(110)-oriented MnPd$_4$Al$_5$ surface in #123, thickness t = 8.5 Å | DFT-LDA (remark: doubtful: it includes the strain energy of another functional's geometry) | surface energy per unit area 1.76 J/m^2
HfZrSn in P4/nmm, (100) surface, 8.2 Å film | DFT (PBEsol) | surface energy per unit area 1.91 J/m^2
(010)-oriented PbCuF$_4$ surface in #12, thickness t = 8.6 Å | DFT (PBEsol) | surface energy per unit area 0.38 J/m^2
(001)-oriented CaMgTaN$_3$ surface in #11, thickness t = 7.7 Å | PET-MAD-S 1.6 (machine-learned potential) | surface energy per unit area 1.84 J/m^2
RuPt3 in P4/mmm, (110) surface, 7.7 Å film | DFT (PBEsol) | surface energy per unit area 2.57 J/m^2
Ba2ZnNAs in P21/m, (010) surface, 4.1 Å film | r2SCAN meta-GGA | surface energy per unit area 0.55 J/m^2
(110)-oriented Ir$_3$PtGa$_4$ surface in #123, thickness t = 10.3 Å | HSE06 hybrid DFT (remark: doubtful: it includes the strain energy of another functional's geometry) | surface energy per unit area 1.64 J/m^2
(11$\bar{2}$0)-oriented BaSrRhGe surface in #160, thickness t = 6.5 Å | DFT (PBEsol) | surface energy per unit area 0.66 J/m^2
(100)-oriented Au$_6$Sn$_3$Bi surface in #36, thickness t = 9.3 Å | HSE06 hybrid DFT (remark: doubtful: it includes the strain energy of another functional's geometry) | surface energy per unit area 0.39 J/m^2
(010)-oriented Sr$_2$ZnGa$_2$ surface in #12, thickness t = 4.7 Å | HSE12 (remark: doubtful: it includes the strain energy of another functional's geometry) | surface energy per unit area 0.66 J/m^2
Ba2PI in R-3m, (11-20) surface, 4.7 Å film | MACE-MPA-0 (machine-learned potential) | surface energy per unit area 0.40 J/m^2
(11$\bar{2}$0)-oriented Hf$_4$GaAsN$_2$ surface in #187, thickness t = 8.2 Å | PET-OMAD-S (machine-learned potential) | surface energy per unit area 1.78 J/m^2